First-principles data

| Crystal | Symmetry | Case | Method | avg. NN distance rNN [angstrom] | Geometric slab thickness excluding atomic radii [angstrom] | min. internuclear distance [angstrom] |
|---|---|---|---|---|---|---|
| MoFe2Pt3 | P4/mmm | (110) surface, 7.6 Å film | PBEsol | 2.595 | 5.653 | 2.546 |
| La2NTe | P4/nmm, no. 129 | (100) surface, 9.4 Å film | r²SCAN | 2.549 | 7.579 | 2.227 |